DFT results

compound & symmetry & system & theory & remark & result \\
\hline
dicalcium manganate & Pbam & - & GGA-PBEsol & doubtful & hole mass (harmonic mean over directions) 2.297 m_e \\
InGa2AlS6 & C2/c & - & SCAN+rVV10 & doubtful & hole mass (harmonic mean over directions) 0.525 m_e \\
La2GeI2 & P-3m1 & - & r2SCAN+D3(BJ) & doubtful & hole mass (harmonic mean over directions) 0.961 m_e \\
Pb5S3Se2 & C2/m & - & LDA & doubtful: the gap is so narrow that the bands may be inverted & hole mass (harmonic mean over directions) 0.106 m_e \\
Sr2ZrSnO6 & P21/c & - & SG4 & doubtful & hole mass (harmonic mean over directions) 2.450 m_e \\
K2Li3Br5 & C2/m & - & GGA-PBEsol & - & hole mass (harmonic mean over directions) 1.120 m_e; shear modulus (Hill average) 8.99 GPa; Young's modulus (Hill average) 23.01 GPa; Poisson's ratio (Hill average) 0.280; longitudinal speed of sound in a polycrystal 3.064 km/s \\
Sr8TeSe3H8 & C2/m & - & BEEF-vdW & doubtful & hole mass (harmonic mean over directions) 0.810 m_e \\
rhodium bromide & C2/m & two-dimensional (2D) nanosheet, 3 layers & r2SCAN+D3(BJ) & doubtful & hole mass (harmonic mean over directions) 1.533 m_e \\